Formula, Symmetry, Theory, Surface energy [J/m2]
monoclinic Al7YN8(001), Cm, r2SCAN, 1.66
hexagonal CuScGe(20-21), P-62m, r2SCAN, 1.52